Calculated properties

Task: estimate the r2SCAN result for SmZnAsO in P4/nmm.
Answer: lattice thermal conductivity along the a axis at 300 K from the Boltzmann transport equation with r2SCAN 7.73 W/m·K, lattice thermal conductivity along the b axis at 300 K (BTE, r2SCAN) 7.73 W/m·K, phonon thermal conductivity along the c axis at 300 K from r2SCAN Boltzmann transport calculations 2.90 W/m·K, phonon mean-free-path at a normalised accumulated thermal conductivity of 0.5 at 300 K (Peierls–Boltzmann equation, r²SCAN) 19.6 nm, isotopically pure average lattice thermal conductivity at 300 K (r2SCAN, BTE) 6.21 W/m·K and four-phonon contribution to the total scattering rate of heat-carrying phonons at 300 K (BTE, r2SCAN) 8.0 %

Q: What does a fit to the RPA's screening (on r²SCAN's bands) give for LaBi₅O₉ in Cm, monoclinic?
A: The range-separation parameter μ is 1.31 Å⁻¹.

Q: What does r²SCAN+rVV10 give for a CuGeON(111) slab in Pmc2₁, orthorhombic (remark: may be polar)?
A: The γ_surf is 1.5 J m-2.

Q: What does r2SCAN give for the (20-1) surface of LiMnTiO4 in C2/c?
A: The γ_surf is 0.9 J m-2.

Q: What does r2SCAN give for silver metagermanate (Ag₂GeO₃) in Cmc2₁, orthorhombic?
A: The mass per unit volume is 6.36 g/cm3, the energy above the convex hull of competing phases is 55 meV/atom and the cohesive energy of the solid is 3.96 eV per atom.

Q: What does r²SCAN+rVV10 give for KAg3TeSe in P-1?
A: The net magnetic moment μ is 0.0 μB/atom.

Task: estimate the r2SCAN result for LaSeI in Pmmn, orthorhombic.
Answer: B_0 11 GPa

Task: estimate the HSE06 result for MgCrVO₄ in Imma, orthorhombic.
Answer: κ-weighted median phonon MFP (HSE06, BTE, 300 K) 120.0 nm, fractional four-phonon scattering rate Γ_4/Γ_tot of heat-carrying phonons at 300 K from the HSE06 Boltzmann transport equation (BTE) 2.2 % and κ_L/κ_L,bulk for a grain size of 50 nm (HSE06, 300 K) 35.1 %

Q: What does at 0 K, r²SCAN give for silver metasilicate (Ag₂SiO₃) in P2₁2₁2₁, orthorhombic?
A: The maximum clamped Pockels coefficient r^S is 0.32 pm/V, the highest ratio of constant-strain n³r to relative permittivity along the field is 0.32 pm/V and the clamped n³r along the optimal direction is 2.82 pm/V.

Q: What does r2SCAN give for NaLiS in P4/nmm?
A: The calculated minimum direct energy gap is 3.88 eV.

Q: What does r2SCAN give for FeSi-type RuSi in P213?
A: The attenuation length at a wavelength of 30.4 nm from time-dependent DFT is 22.7 nm, the attenuation length at a wavelength of 58.4 nm from time-dependent DFT is 7.7 nm, the TDDFT reflectance at 30.4 nm is 0.94 % and the TDDFT reflectance at 58.4 nm is 32.4 %.

Task: estimate the r²SCAN+rVV10 result for Te4O9 in R-3.
Answer: lattice thermal conductivity along the a axis at 300 K from the Boltzmann transport equation with r2SCAN 3.39 W/m·K, lattice thermal conductivity along the b axis at 300 K (BTE, r2SCAN) 3.39 W/m·K, phonon thermal conductivity along the c axis at 300 K from r2SCAN Boltzmann transport calculations 1.15 W/m·K, phonon mean-free-path at a normalised accumulated thermal conductivity of 0.5 at 300 K (Peierls–Boltzmann equation, r²SCAN) 25.5 nm, isotopically pure average lattice thermal conductivity at 300 K (r2SCAN, BTE) 2.66 W/m·K and four-phonon contribution to the total scattering rate of heat-carrying phonons at 300 K (BTE, r2SCAN) 13.0 %

Q: What does r2SCAN give for CaZrTeO₆ in P312, trigonal?
A: The formation energy from the elements is -2.5 eV per atom.

Task: estimate the r²SCAN's bands fitted to HSE06's (with spin-orbit coupling) result for Zn₃Te₂Se in Imm2, orthorhombic (temperature: 900, bands: hse06, doping: 19).
Answer: band gap (+) or band overlap (−) of the band structure used, in HSE06 with SOC 1.91 eV

Task: estimate the r2SCAN result for a (105) slab of tantalum monoarsenide (TaAs) in I4₁md, tetragonal.
Answer: γ_surf 2.1 J m-2

Q: What does r2SCAN give for ScHfPd₆ in P4/mmm, tetragonal?
A: The modulus of rigidity is 83 GPa and the Young's modulus (Y) is 216 GPa.

Task: estimate the optB86b-vdW result for Y₂InGe₂ in P4/mbm, tetragonal.
Answer: mass per unit volume 6.45 g/cm3, energy above the convex hull of competing phases 7 meV/atom and D(E_F) 0.47 per eV per atom

Task: estimate the r2SCAN result for HfGe₂O₆ in P4₂/mnm, tetragonal.
Answer: mean atomic volume 10 Å³/atom

Task: estimate the r2SCAN result for scandium monotelluride (ScTe) in Fm3̄m, cubic.
Answer: mass per unit volume 5.62 g/cm3, energy above the convex hull of competing phases 78 meV/atom, cohesive energy of the solid 4.41 eV per atom and D(E_F) 0.75 per eV per atom
Experiment gives ScTe (hexagonal, P63/mmc) a density of 5.65 g/cm³ (298 K).

Q: What does strained cells' levels (r²SCAN, without spin-orbit coupling) give for CaCd₂Se₃ in Imm2, orthorhombic?
A: The valence-band deformation potential is 1.7 eV.

Task: estimate the r²SCAN+rVV10 result for Lu3AlO6 in Cmc21.
Answer: maximum electromechanical coupling coefficient k_t² 0.6 %, highest longitudinal piezoelectric charge constant 2.83 pC/N, maximum longitudinal piezoelectric constant e_33 0.42 C m⁻², highest e31,f of a substrate-clamped film 0.45 C m⁻², g_33,max 24.4 mV m/N and maximum piezoelectric energy-harvesting FOM (e31,f)²/(ε_0ε_r) 1.7 GPa

Task: estimate the r2SCAN result for a BaCaCoN₂(001) slab in C2/m, monoclinic.
Answer: γ_surf 0.5 J m-2

Q: What does HSE06 give for Sm₃MnGaS₇ in P6₃, hexagonal (remark: 4f levels left out)?
A: The calculated band gap is 2.8 eV.

Task: estimate the r2SCAN result for FeB-type hafnium monoboride in Pnma, orthorhombic.
Answer: mass per unit volume 12.17 g/cm3, energy above the convex hull of competing phases 15 meV/atom and D(E_F) 0.37 per eV per atom
In the lab, HfB (Pnma) shows a density of 12.19 g/cm³ (orthorhombic, theoretical density).